Simulation summary

- C2H10N2Se5 in P21212, #18: DD-r²SCANH calculated VBM–CBM gap 2.14 eV
- CsRbMgCrH6 in P3m1, #156, FM: HSEsol calculated VBM–CBM gap 1.93 eV
- Hf4MnFe3 in P4/mmm, #123, under 4 GPa pressure: optPBE-vdW calculated VBM–CBM gap 0.00 eV
- SiSe2 in I-42d, #122, under 6 GPa pressure: DFT (PBEsol) calculated VBM–CBM gap 1.23 eV; vs measured: SiSe2 (phase not stated) at ambient pressure: band gap = 2.4 eV